Calculations on As2 In5 P2 Sb1(100) surface (Imm2, No. 44) (t_film = 8.7 Å) with MACE-MPA-0+D3(BJ) (machine-learned potential) yield a surface energy of 0.6 J/m².
With DFT-PBE, we obtain for a neutral Agᵢ center in Ag5 Au1 (P3̄m1, No. 164) (24 atoms/cell) an electronic density of states near the Fermi level (within about 0.4 eV) of 0.240 states/eV per atom.
With PET-OMAD-S (machine-learned potential), we obtain for ordered Sn₀.₇₅Si₀.₂₅ (P4̄m2, No. 115) a bulk modulus B of 47 GPa.
Calculations on the (10-11) surface of Cu2Al3 (R-3m) (7.3 Å film) with DFT-r2SCAN (remark: doubtful) yield an electronic density of states near the Fermi level (within about 0.2 eV) of 0.233 states/eV per atom.